DFT results

Q: What does r2SCAN meta-GGA give for cubic antiperovskite SnBa₃N?
A: The root-mean-square Fermi velocity is 2.83 10⁵ m/s.

Task: estimate the r2SCAN meta-GGA result for tetragonal Nb₄N₅ (niobium nitride) (space group I4/m).
Answer: root-mean-square Fermi velocity 7.50 10⁵ m/s